We ran r2SCAN meta-GGA on wurtzite AlN with Ca on 12.5% of the cation sites and compensating vacancies on 4.17% of the N sites (stress-free, one quasi-random Al42Ca6N46 cell) and found that its clamped static relative permittivity perpendicular to the c axis is 9.28 and its static dielectric constant along c at fixed strain is 11.38.
When wurtzite GaN alloyed with Sc at 41.7% of the cation sites (no applied stress, one SQS realization with cell contents Ga₂₈Sc₂₀N₄₈) is calculated with HSE06 hybrid DFT (remark: not checked against measurements), the clamped static relative permittivity perpendicular to the c axis is 10.49 and the static dielectric constant along c at fixed strain is 13.27.
We ran DFT (PBEsol) on wurtzite AlN alloyed with Mg and Ta at 25% and 12.5% of the cation sites, respectively ((0001) thin film under +3% biaxial strain, one quasirandom Al₃₀Mg₁₂Ta₆N₄₈ supercell) (remark: not checked against measurements) and found that its clamped static relative permittivity perpendicular to the c axis is 9.97 and its static dielectric constant along c at fixed strain is 14.97.
When wurtzite Al₀.₇₅Sc₀.₂₅N alloyed with La at 8.33% of the cation sites ((0001) thin film under -1% biaxial strain, one quasirandom Al₃₂Sc₁₂La₄N₄₈ supercell) is calculated with DFT (PBEsol) (remark: not checked against measurements), the clamped static relative permittivity perpendicular to the c axis is 11.38 and the static dielectric constant along c at fixed strain is 15.23.